Relaxed structures from a DFT study of Si on P's site in GaP (F-43m)

They can include metastable forms and reference structures, such as a clean host or a free molecule. Learned potentials proposed many of the starting structures, and made any amorphous part.

A periodic cell (Ga108P107Si, charge -1), relaxed in HSE06:
216
Lattice="0 0 16.3558 0 16.3559 0 -16.3559 0 0" pbc="T T T"
Ga -10.908 -0.001 0.001
Ga -5.437 -0.001 0.001
Ga -13.623 2.733 0.006
Ga -8.177 2.725 -0.001
Ga -2.725 2.712 0.001
Ga -0.001 5.448 0.001
Ga -10.901 5.455 0
Ga -5.451 5.451 -0.001
Ga -13.631 8.178 -0.001
Ga -8.181 8.175 0
Ga -2.725 8.182 0.001
Ga -10.904 10.905 -0.001
Ga -5.459 10.897 0.006
Ga 0 10.918 0
Ga -13.644 13.63 0
Ga -8.174 13.631 0.001
Ga -2.719 13.635 0.007
Ga -0.005 16.349 0.007
P -14.98 1.377 1.351
P -9.541 1.362 1.363
P -4.102 1.376 1.376
P -12.258 4.098 1.364
P -6.823 4.097 1.363
P -1.363 4.085 1.363
P -14.994 6.815 1.363
P -9.541 6.815 1.363
P -4.088 6.815 1.363
P -12.259 9.533 1.362
P -6.824 9.532 1.364
P -1.363 9.546 1.363
P -14.981 12.255 1.374
P -9.541 12.268 1.363
P -4.103 12.254 1.351
P -12.272 14.993 1.363
P -6.811 14.993 1.363
Si -1.364 14.994 1.362
Ga -13.644 0 2.726
Ga -8.174 -0.001 2.725
Ga -10.904 2.725 2.727
Ga -5.459 2.733 2.72
Ga 0 2.712 2.726
Ga -2.725 5.448 2.725
Ga -13.631 5.452 2.727
Ga -8.181 5.455 2.726
Ga -10.901 8.175 2.726
Ga -5.451 8.178 2.727
Ga -0.001 8.182 2.725
Ga -13.624 10.898 2.719
Ga -8.178 10.905 2.727
Ga -2.726 10.918 2.726
Ga -10.908 13.631 2.725
Ga -5.438 13.63 2.726
Ga -0.007 13.637 2.719
Ga -2.719 16.349 2.721
P -12.268 1.362 4.088
P -6.816 1.365 4.091
P -1.375 1.377 4.102
P -14.994 4.089 4.088
P -9.541 4.09 4.09
P -4.091 4.09 4.091
P -12.266 6.815 4.09
P -6.816 6.815 4.09
P -1.363 6.815 4.088
P -14.991 9.541 4.09
P -9.541 9.54 4.09
P -4.088 9.542 4.088
P -12.267 12.265 4.09
P -6.814 12.268 4.088
P -1.352 12.255 4.101
P -14.981 14.982 4.101
P -9.541 14.993 4.088
P -4.103 15.005 4.102
Ga -0.001 0 5.438
Ga -2.726 13.63 5.438
Ga -10.904 0.001 5.451
Ga -13.632 2.725 5.45
Ga -8.178 2.725 5.451
Ga -2.72 2.733 5.459
Ga -10.905 5.451 5.452
Ga -5.451 5.452 5.451
Ga 0.001 5.452 5.451
Ga -13.631 8.179 5.451
Ga -8.177 8.179 5.452
Ga -2.727 8.179 5.451
Ga -10.905 10.905 5.451
Ga -5.45 10.906 5.45
Ga -0.007 10.898 5.458
Ga -13.624 13.637 5.458
Ga -8.178 13.629 5.451
Ga -5.459 16.35 5.459
P -14.994 1.362 6.814
P -9.541 1.364 6.816
P -4.091 1.365 6.816
P -12.267 4.089 6.815
P -6.815 4.089 6.815
P -1.362 4.098 6.824
P -14.992 6.815 6.816
P -9.541 6.815 6.815
P -4.09 6.815 6.816
P -12.267 9.541 6.815
P -6.815 9.541 6.815
P -1.364 9.533 6.823
P -14.991 12.265 6.815
P -9.541 12.266 6.816
P -4.088 12.268 6.814
P -12.259 14.994 6.823
P -6.824 14.992 6.824
P -1.363 14.993 6.81
Ga -13.631 0.001 8.177
Ga -8.181 0 8.181
Ga -2.725 -0.001 8.174
Ga -10.905 2.726 8.177
Ga -5.451 2.725 8.178
Ga 0.001 2.725 8.178
Ga -13.63 5.452 8.177
Ga -8.178 5.452 8.178
Ga -2.726 5.455 8.181
Ga -10.905 8.179 8.177
Ga -5.452 8.179 8.177
Ga 0 8.175 8.181
Ga -13.631 10.905 8.177
Ga -8.177 10.904 8.177
Ga -2.727 10.905 8.177
Ga -10.901 13.63 8.181
Ga -5.451 13.629 8.178
Ga -0.001 13.631 8.174
P -12.266 1.364 9.541
P -6.815 1.364 9.541
P -1.363 1.363 9.541
P -14.992 4.09 9.541
P -9.541 4.089 9.541
P -4.09 4.09 9.541
P -12.267 6.815 9.541
P -6.815 6.815 9.541
P -1.363 6.815 9.541
P -14.992 9.54 9.541
P -9.541 9.541 9.541
P -4.09 9.54 9.541
P -12.266 12.266 9.541
P -6.816 12.266 9.541
P -1.363 12.268 9.541
P -14.994 14.993 9.541
P -9.541 14.993 9.541
P -4.088 14.993 9.541
Ga -10.901 0 10.901
Ga -5.451 0.001 10.905
Ga -0.001 -0.001 10.908
Ga -13.631 2.725 10.904
Ga -8.177 2.726 10.905
Ga -2.727 2.725 10.905
Ga -10.904 5.452 10.904
Ga -5.452 5.451 10.905
Ga 0 5.455 10.901
Ga -13.63 8.179 10.904
Ga -8.178 8.178 10.904
Ga -2.726 8.175 10.901
Ga -10.905 10.904 10.904
Ga -5.451 10.905 10.904
Ga 0.001 10.905 10.904
Ga -13.631 13.629 10.904
Ga -8.181 13.63 10.901
Ga -2.725 13.631 10.908
P -14.991 1.365 12.266
P -9.541 1.364 12.266
P -4.087 1.361 12.268
P -12.267 4.089 12.267
P -6.814 4.088 12.268
P -1.363 4.097 12.259
P -14.992 6.815 12.266
P -9.541 6.815 12.267
P -4.09 6.815 12.266
P -12.267 9.541 12.267
P -6.815 9.541 12.267
P -1.362 9.532 12.258
P -14.994 12.268 12.267
P -9.541 12.266 12.266
P -4.091 12.265 12.266
P -12.258 14.992 12.258
P -6.823 14.993 12.259
P -1.363 14.993 12.271
Ga -8.177 0.001 13.631
Ga -2.725 -0.001 13.644
Ga -10.904 2.725 13.631
Ga -5.45 2.724 13.632
Ga -0.006 2.733 13.623
Ga -13.631 5.452 13.631
Ga -8.177 5.451 13.63
Ga -2.727 5.451 13.631
Ga -10.905 8.179 13.63
Ga -5.451 8.178 13.631
Ga 0.001 8.178 13.63
Ga -13.632 10.906 13.631
Ga -8.177 10.905 13.631
Ga -2.72 10.897 13.623
Ga -10.904 13.629 13.631
Ga -5.459 13.636 13.623
Ga 0 13.63 13.643
Ga -13.623 16.35 13.623
P -12.266 1.365 14.991
P -6.814 1.361 14.995
P -1.35 1.375 14.98
P -14.991 4.09 14.991
P -9.541 4.089 14.992
P -4.087 4.088 14.995
P -12.266 6.815 14.992
P -6.815 6.815 14.992
P -1.363 6.815 14.993
P -14.994 9.542 14.994
P -9.541 9.54 14.992
P -4.091 9.54 14.991
P -12.268 12.268 14.994
P -6.816 12.265 14.991
P -1.375 12.254 14.979
P -14.98 15.005 14.979
P -9.541 14.993 14.993
P -4.101 14.98 14.98

A periodic cell (Ga108P107Si, net moment 1 μB), relaxed in HSE06:
216
Lattice="0 0 16.3558 0 16.3559 0 -16.3559 0 0" pbc="T T T"
Ga -5.443 0.001 -0.001
Ga -13.631 2.729 0
Ga -8.178 2.724 0
Ga -2.737 2.733 0.005
Ga -5.455 5.455 0
Ga -0.004 5.455 0.004
Ga -13.63 8.178 0.001
Ga -2.726 8.18 0
Ga -16.353 10.908 0.001
Ga -10.903 10.903 0.001
Ga -13.634 13.619 0.012
Ga -8.175 13.63 0.001
Ga -10.904 16.351 0.005
P -4.082 12.27 1.35
P -14.999 1.361 1.377
P -9.541 1.362 1.364
P -4.108 1.385 1.37
P -12.268 4.088 1.369
P -6.825 4.099 1.361
P -1.366 4.09 1.365
P -14.993 6.816 1.364
P -9.542 6.814 1.363
P -4.09 6.816 1.362
P -12.257 9.531 1.363
P -6.815 9.541 1.362
P -1.362 9.542 1.362
P -14.976 12.243 1.376
P -9.54 12.268 1.363
P -12.269 14.99 1.366
P -6.811 14.995 1.361
Si -1.381 14.965 1.391
Ga -8.175 -0.001 2.726
Ga -2.71 0.05 2.721
Ga -10.903 2.723 2.728
Ga -5.464 2.742 2.725
Ga -0.007 2.732 2.737
Ga -13.63 5.456 2.729
Ga -8.181 5.456 2.726
Ga -2.728 5.454 2.729
Ga -10.898 8.176 2.727
Ga -5.45 8.181 2.725
Ga 0 8.181 2.728
Ga -13.617 10.889 2.727
Ga -8.173 10.908 2.724
Ga -2.718 10.916 2.722
Ga -16.334 13.626 2.729
Ga -10.904 13.627 2.729
Ga -5.434 13.639 2.717
Ga -13.634 16.344 2.737
P -12.268 1.362 4.09
P -6.816 1.366 4.089
P -1.369 1.39 4.118
P -14.991 4.093 4.093
P -9.541 4.089 4.09
P -4.092 4.094 4.093
P -12.263 6.815 4.091
P -6.815 6.818 4.089
P -1.363 6.816 4.09
P -14.989 9.537 4.093
P -9.536 9.543 4.088
P -4.085 9.546 4.085
P -12.264 12.263 4.093
P -6.806 12.273 4.083
P -1.349 12.254 4.102
P -14.976 14.98 4.112
P -9.54 14.993 4.088
P -4.082 15.006 4.086
Ga -16.354 -0.001 5.447
Ga -5.448 10.908 5.448
Ga -8.173 13.631 5.448
Ga -2.718 13.634 5.439
Ga -10.903 -0.002 5.452
Ga -5.449 0.004 5.452
Ga -13.63 2.725 5.453
Ga -8.178 2.726 5.453
Ga -2.727 2.746 5.47
Ga -10.903 5.451 5.453
Ga -5.453 5.456 5.453
Ga 0 5.455 5.455
Ga -13.627 8.176 5.454
Ga -8.176 8.18 5.451
Ga -2.725 8.181 5.451
Ga -16.354 10.895 5.461
Ga -10.9 10.904 5.452
Ga -13.617 13.629 5.466
P -14.993 1.363 6.817
P -9.542 1.364 6.815
P -4.091 1.367 6.818
P -12.267 4.088 6.816
P -6.817 4.09 6.815
P -1.361 4.102 6.827
P -14.99 6.815 6.818
P -9.54 6.816 6.815
P -4.09 6.818 6.815
P -12.264 9.54 6.815
P -6.813 9.544 6.812
P -1.362 9.534 6.822
P -14.989 12.263 6.819
P -9.536 12.267 6.813
P -4.085 12.271 6.81
P -12.257 14.993 6.825
P -6.816 14.994 6.815
P -1.362 14.994 6.814
Ga -13.63 -0.001 8.178
Ga -8.179 0.003 8.178
Ga -2.726 0 8.175
Ga -10.905 2.726 8.179
Ga -5.455 2.728 8.179
Ga 0 2.726 8.178
Ga -13.629 5.451 8.179
Ga -8.179 5.453 8.178
Ga -2.728 5.458 8.182
Ga -10.903 8.178 8.178
Ga -5.453 8.18 8.176
Ga 0.001 8.175 8.181
Ga -13.627 10.902 8.179
Ga -8.176 10.905 8.175
Ga -2.725 10.905 8.175
Ga -10.898 13.629 8.18
Ga -5.45 13.631 8.175
Ga 0 13.628 8.175
P -12.268 1.362 9.543
P -6.819 1.365 9.541
P -1.364 1.364 9.54
P -14.993 4.088 9.543
P -9.543 4.088 9.542
P -4.092 4.092 9.54
P -12.267 6.814 9.542
P -6.816 6.816 9.54
P -1.363 6.814 9.542
P -14.99 9.538 9.541
P -9.54 9.541 9.54
P -4.09 9.541 9.538
P -12.263 12.265 9.54
P -6.815 12.267 9.538
P -1.363 12.266 9.539
P -14.993 14.992 9.54
P -9.542 14.993 9.542
P -4.09 14.994 9.54
Ga -10.905 0.002 10.905
Ga -5.455 0 10.901
Ga -13.631 2.725 10.904
Ga -8.181 2.726 10.906
Ga -2.729 2.727 10.9
Ga -10.905 5.451 10.904
Ga -5.455 5.452 10.904
Ga 0 5.454 10.902
Ga -13.629 8.177 10.905
Ga -8.179 8.178 10.903
Ga -2.728 8.174 10.897
Ga -10.903 10.903 10.904
Ga -5.453 10.903 10.899
Ga 0 10.901 10.9
Ga -13.63 13.627 10.9
Ga -8.181 13.629 10.9
Ga -2.728 13.627 10.901
Ga -0.004 16.352 10.901
P -14.998 1.359 12.269
P -9.544 1.362 12.27
P -4.093 1.366 12.262
P -12.27 4.086 12.27
P -6.818 4.089 12.267
P -1.369 4.095 12.261
P -14.993 6.812 12.268
P -9.543 6.814 12.267
P -4.092 6.816 12.264
P -12.267 9.54 12.267
P -6.816 9.541 12.265
P -1.361 9.529 12.254
P -14.991 12.263 12.262
P -9.541 12.266 12.266
P -4.092 12.263 12.262
P -12.268 14.987 12.267
P -6.825 14.994 12.257
P -1.366 14.991 12.265
Ga -13.631 -0.001 13.627
Ga -8.178 0 13.632
Ga -10.908 2.724 13.632
Ga -5.454 2.726 13.63
Ga -0.002 2.738 13.618
Ga -13.631 5.451 13.63
Ga -8.181 5.45 13.63
Ga -2.729 5.456 13.629
Ga -10.905 8.177 13.63
Ga -5.455 8.177 13.628
Ga 0 8.177 13.629
Ga -13.63 10.902 13.631
Ga -8.178 10.903 13.629
Ga -2.727 10.886 13.61
Ga -10.903 13.627 13.633
Ga -5.464 13.631 13.614
Ga -0.007 13.618 13.623
Ga -2.737 16.351 13.623
P -12.273 1.356 14.999
P -6.815 1.362 14.994
P -1.378 1.377 14.979
P -14.998 4.087 14.996
P -9.544 4.086 14.994
P -4.093 4.094 14.99
P -12.268 6.813 14.994
P -6.819 6.815 14.991
P -1.364 6.815 14.992
P -14.993 9.539 14.993
P -9.542 9.541 14.992
P -4.09 9.537 14.989
P -1.369 12.238 14.966
P -12.268 12.266 14.994
P -6.816 12.266 14.99
P -14.998 14.979 14.995
P -9.541 14.992 14.994
P -4.108 14.986 14.971
Ga -16.344 0.041 16.314
Ga -2.709 13.635 16.305
Ga -10.905 5.451 16.354
Ga -8.179 8.178 16.353
Ga -5.449 10.904 16.352

A periodic cell (Ga108P107Si, charge -1), relaxed in HSE06:
216
Lattice="0 0 16.3558 0 16.3559 0 -16.3559 0 0" pbc="T T T"
Ga -10.908 -0.001 0
Ga -5.437 0 0
Ga -13.622 2.734 0.005
Ga -8.177 2.725 -0.001
Ga -2.725 2.712 0
Ga -0.001 5.448 0
Ga -10.9 5.455 -0.001
Ga -5.451 5.451 -0.001
Ga -8.181 8.175 -0.001
Ga -2.724 8.182 0
Ga -5.459 10.897 0.005
Ga 0 10.918 -0.001
Ga -13.643 13.631 -0.001
Ga -8.173 13.631 0
Ga -2.719 13.636 0.006
Ga -0.005 16.349 0.006
P -14.979 1.377 1.35
P -9.541 1.363 1.362
P -4.101 1.376 1.375
P -12.258 4.098 1.363
P -6.823 4.098 1.362
P -1.363 4.085 1.362
P -14.993 6.816 1.362
P -9.541 6.816 1.362
P -4.088 6.815 1.362
P -12.259 9.533 1.362
P -6.823 9.533 1.363
P -1.363 9.546 1.362
P -14.98 12.255 1.374
P -9.541 12.268 1.362
P -4.102 12.254 1.35
P -12.271 14.994 1.362
P -6.81 14.993 1.362
Si -1.364 14.994 1.361
Ga -13.643 0 2.725
Ga -8.173 -0.001 2.724
Ga -10.904 2.726 2.726
Ga -5.458 2.733 2.719
Ga 0 2.713 2.725
Ga -2.725 5.448 2.724
Ga -13.63 5.452 2.726
Ga -8.181 5.455 2.725
Ga -10.901 8.176 2.725
Ga -5.451 8.179 2.726
Ga -0.001 8.183 2.724
Ga -13.623 10.898 2.719
Ga -8.177 10.905 2.726
Ga -2.726 10.918 2.725
Ga -10.908 13.632 2.724
Ga -5.438 13.631 2.725
Ga -0.007 13.638 2.718
Ga -2.719 16.35 2.72
P -12.267 1.362 4.087
P -6.815 1.365 4.09
P -1.375 1.377 4.101
P -14.994 4.089 4.087
P -9.541 4.09 4.089
P -4.091 4.09 4.09
P -12.266 6.816 4.089
P -6.816 6.815 4.089
P -1.363 6.816 4.088
P -14.991 9.541 4.09
P -9.541 9.541 4.089
P -4.088 9.542 4.087
P -12.266 12.266 4.09
P -6.814 12.269 4.087
P -1.351 12.255 4.101
P -14.98 14.982 4.101
P -9.541 14.993 4.088
P -4.102 15.005 4.101
Ga 0 0 5.437
Ga -13.631 2.725 5.45
Ga -13.631 8.179 5.45
Ga -10.904 10.906 5.45
Ga -5.45 10.906 5.45
Ga -2.726 13.631 5.437
Ga -10.904 0.001 5.451
Ga -8.177 2.726 5.45
Ga -2.72 2.734 5.459
Ga -10.904 5.452 5.451
Ga -5.451 5.452 5.45
Ga 0.001 5.452 5.45
Ga -8.177 8.179 5.451
Ga -2.727 8.179 5.451
Ga -0.006 10.898 5.458
Ga -13.623 13.637 5.458
Ga -8.177 13.63 5.45
Ga -5.459 16.35 5.458
P -14.994 1.362 6.813
P -9.541 1.365 6.815
P -4.091 1.365 6.815
P -12.267 4.089 6.814
P -6.815 4.09 6.815
P -1.362 4.098 6.823
P -14.992 6.816 6.815
P -9.541 6.816 6.814
P -4.09 6.816 6.815
P -12.267 9.541 6.814
P -6.815 9.542 6.814
P -1.363 9.533 6.822
P -14.991 12.266 6.814
P -9.541 12.266 6.815
P -4.088 12.269 6.813
P -12.259 14.994 6.822
P -6.823 14.993 6.823
P -1.363 14.994 6.809
Ga -13.63 0.001 8.177
Ga -8.181 0.001 8.18
Ga -2.725 -0.001 8.173
Ga -10.904 2.727 8.177
Ga -5.451 2.725 8.177
Ga 0.001 2.726 8.177
Ga -13.63 5.452 8.176
Ga -8.177 5.452 8.177
Ga -2.726 5.455 8.18
Ga -10.904 8.179 8.177
Ga -5.452 8.179 8.177
Ga 0 8.176 8.18
Ga -13.631 10.906 8.176
Ga -8.177 10.904 8.176
Ga -2.727 10.905 8.177
Ga -10.901 13.63 8.18
Ga -5.451 13.629 8.177
Ga -0.001 13.632 8.173
P -12.266 1.365 9.54
P -6.815 1.364 9.541
P -1.363 1.363 9.54
P -14.991 4.09 9.54
P -9.54 4.09 9.54
P -4.09 4.09 9.541
P -12.266 6.816 9.54
P -6.815 6.815 9.54
P -1.363 6.815 9.54
P -14.992 9.541 9.54
P -9.541 9.541 9.54
P -4.09 9.541 9.54
P -12.266 12.266 9.54
P -6.816 12.266 9.54
P -1.363 12.268 9.54
P -14.993 14.993 9.54
P -9.541 14.993 9.54
P -4.088 14.993 9.54
Ga -10.9 0.001 10.9
Ga -5.451 0.001 10.904
Ga -0.001 -0.001 10.907
Ga -13.63 2.726 10.904
Ga -8.177 2.726 10.904
Ga -2.726 2.725 10.904
Ga -10.904 5.452 10.904
Ga -5.452 5.452 10.904
Ga 0 5.455 10.9
Ga -13.63 8.179 10.904
Ga -8.177 8.179 10.904
Ga -2.726 8.175 10.9
Ga -10.904 10.904 10.904
Ga -5.451 10.905 10.904
Ga 0.001 10.905 10.903
Ga -13.63 13.63 10.903
Ga -8.181 13.63 10.9
Ga -2.725 13.631 10.907
P -14.991 1.365 12.265
P -9.54 1.364 12.266
P -4.087 1.362 12.267
P -12.266 4.09 12.266
P -6.814 4.089 12.267
P -1.363 4.098 12.258
P -14.991 6.815 12.265
P -9.54 6.815 12.266
P -4.09 6.815 12.266
P -12.267 9.542 12.266
P -6.815 9.541 12.266
P -1.362 9.533 12.257
P -14.994 12.269 12.267
P -9.541 12.266 12.265
P -4.091 12.265 12.265
P -12.258 14.993 12.257
P -6.823 14.994 12.258
P -1.363 14.993 12.271
Ga -8.177 0.001 13.63
Ga -2.725 -0.001 13.644
Ga -10.904 2.725 13.63
Ga -5.449 2.724 13.631
Ga -0.006 2.733 13.623
Ga -13.63 5.452 13.63
Ga -8.177 5.451 13.629
Ga -2.726 5.451 13.63
Ga -10.904 8.179 13.629
Ga -5.451 8.178 13.63
Ga 0.001 8.179 13.63
Ga -13.631 10.906 13.631
Ga -8.177 10.905 13.63
Ga -2.72 10.897 13.622
Ga -10.904 13.63 13.63
Ga -5.458 13.637 13.623
Ga 0 13.631 13.643
Ga -13.622 16.35 13.622
P -12.266 1.365 14.99
P -6.813 1.362 14.994
P -1.35 1.376 14.98
P -14.991 4.09 14.99
P -9.54 4.09 14.991
P -4.087 4.088 14.994
P -12.266 6.815 14.991
P -6.815 6.815 14.991
P -1.363 6.815 14.993
P -14.994 9.542 14.993
P -9.541 9.541 14.991
P -4.091 9.54 14.99
P -12.267 12.269 14.993
P -6.815 12.265 14.99
P -1.375 12.254 14.978
P -14.979 15.005 14.978
P -9.541 14.993 14.993
P -4.101 14.981 14.98
Ga -13.63 8.179 16.354
Ga -10.904 10.905 16.354
